Calculated properties

Calculations on Sr₃CuAg₃ (C2/m) with DFT (r2SCAN) yield a formation energy per atom of -0.2 eV/atom.